- Ba2SrMgO [P4/mmm]: LAK (remark: doubtful: the cell and its end members may not have kept one structure) energy of mixing from Ba3MgO and Sr3MgO in the Pm-3m structure 5.291 meV/atom
- BaSr2MgO [P4/mmm]: SevenNet-0 (machine-learned potential) (remark: doubtful: the cell and its end members may not have kept one structure) energy of mixing from Ba3MgO and Sr3MgO in the Pm-3m structure 0.332 meV/atom